## lanthanum tin sulfide LaSn$_{3}$S$_{6}$ in P2$_{1}$/m, (10$\bar{1}$) surface plane, terminated by 2 S, with Sn beneath
r2SCAN+rVV10 results
tensile surface stress τ averaged over in-plane directions: 0.7 N/m

## (100) GeMoO$_{4}$ surface in I4$_{1}$md, O-terminated, with GeMoO$_{2}$ beneath
r2SCAN results
tensile surface stress τ averaged over in-plane directions: 1.9 N/m

## barium strontium oxide Ba$_{3}$Sr$_{4}$O$_{7}$ in Immm, (011) surface plane, terminated by half a plane of Ba, with O, Ba, O and Sr beneath, from the bulk band edges
r2SCAN results
EA: 0.13 eV

## tantalum vanadium oxide TaVO$_{4}$ in P2$_{1}$/c, (11$\bar{1}$) surface plane, O-terminated, with TaVO$_{2}$ beneath
r2SCAN+U results
energy of occupied surface states above the valence band maximum: 0.42 eV
tensile surface stress τ averaged over in-plane directions: 0.9 N/m

## Mg2CdSe3 in Cc, Li on Mg's site, site 4a at 0 0.08 0, in the growth that favours it most
r2SCAN+rVV10 with HSE06 band edges results
defect formation energy E^f for a mid-gap Fermi level: 0.37 eV

## Ge2TeSe in R-3m, (10-14) surface, ending in Ge2TeSe over Ge2TeSe, from the bulk band edges
r2SCAN results
ionization energy: 4.07 eV

## L21 Co$_{2}$MnAl, dilute As dopant
r2SCAN results
remark: it replaces Al; with a chemical potential of -1.0 eV for the replaced atom
heat of solution ΔH$_{sol}$ from the pure element: -1.04 eV

## yttrium boride YB$_{6}$ in Pm$\bar{3}$m, dilute oxygen incorporated on the boron sublattice
r2SCAN results
remark: with a chemical potential of -0.02 eV for the replaced atom
heat of solution ΔH$_{sol}$ from the pure element: -0.89 eV

## cadmium zinc selenide Cd$_{3}$ZnSe$_{4}$ in P$\bar{4}$3m, selenium-on-zinc antisite defect, under the most favorable growth conditions for the defect
r2SCAN+rVV10 with HSE06 band edges results
remark: further charges may be stable
formation energy in the +2 charge state with the Fermi level at the valence band maximum: 0.89 eV
formation energy in the +1 charge state with the Fermi level at the valence band maximum: 1.08 eV
formation energy in the 0 charge state with the Fermi level at the valence band maximum: 1.55 eV
formation energy in the -1 charge state with the Fermi level at the valence band maximum: 3.13 eV
formation energy in the -2 charge state with the Fermi level at the valence band maximum: 4.66 eV

## hexagonal CsCdBr$_{3}$, yttrium incorporated on the cadmium sublattice
r2SCAN+rVV10 with HSE06 band edges results
no. of unpaired e⁻ (charge +1): 0.00
no. of unpaired e⁻ (charge 0): 1
no. of unpaired e⁻ (charge -1): 0.00

## terbium copper tin sulfide Tb$_{3}$CuSnS$_{7}$ in P6$_{3}$, magnesium incorporated on the terbium sublattice
r2SCAN with HSE06 band edges results
remark: further charges may be stable
number of unpaired non-4f electrons (q = 0): 1
number of unpaired non-4f electrons (q = -1): 0.00

## Ba$_{3}$Sn$_{2}$ intermetallic in P4$_{3}$2$_{1}$2, tin-site vacancy
r2SCAN with HSE06 band edges results
(2+/1+) defect level above the top of the valence band: 0.68 eV
(2+/1+) defect level below the bottom of the conduction band: 0.07 eV
(1+/0) defect level above the top of the valence band: 0.73 eV
(1+/0) defect level below the bottom of the conduction band: 0.02 eV